[r²SCAN+D3(BJ)] K2SrH2Br2 (P4/mmm), in the unit cell of K2CaH2Br2: hole mass (harmonic mean over directions) = 1.054 m_e
[DFT-r2SCAN] SnWO5 (Pm), under biaxial strain of +1.6% in the (001) plane: hole mass (harmonic mean over directions) = 2.112 m_e, energy relative to the unstrained cell = 5.663 meV/atom, mean in-plane stress, positive in tension = 4.160 GPa
[DFT-PBEsol] Zn2Al2O5 (P6_3/mmc), P = 4 GPa: hole mass (harmonic mean over directions) = 1.154 m_e
[DFT (LDA)] K2TaNbO6 (Fm-3m) (remark: doubtful): hole mass (harmonic mean over directions) = 1.435 m_e
[DFT (LDA)] Ge5SiN8 (I-4), under biaxial strain of +2.4% in the (001) plane (remark: doubtful): hole mass (harmonic mean over directions) = 1.496 m_e
[DFT-r2SCAN] Hg2Zn2S3Se (P3m1) (remark: doubtful: the gap is so narrow that the bands may be inverted): hole mass (harmonic mean over directions) = 0.179 m_e
[DFT-PBEsol] β-PbF2, P = 2.5 GPa (remark: doubtful): hole mass (harmonic mean over directions) = 4.450 m_e
[DFT-PBE] InBr, 2D slab: hole mass (harmonic mean over directions) = 0.484 m_e, mean in-plane Young's modulus of the sheet = 11.95 N/m
[DFT-PBEsol] Sn4S5Se3 (Cm), -1.5% biaxial strain in the (100) plane (remark: doubtful: the gap is so narrow that the bands may be inverted): hole mass (harmonic mean over directions) = 0.462 m_e
[DFT-PBEsol] SrBaF4 (P4/mmm) (remark: doubtful): hole mass (harmonic mean over directions) = 2.839 m_e
[r²SCAN+rVV10] WMoS4 (P-6m2), under biaxial strain of +1% in the (0001) plane: hole mass (harmonic mean over directions) = 0.667 m_e, energy relative to the unstrained cell = 3.313 meV/atom, mean in-plane stress, positive in tension = 2.894 GPa
[DFT-PBEsol] LaScO3 (P3m1), at 2 GPa: hole mass (harmonic mean over directions) = 2.019 m_e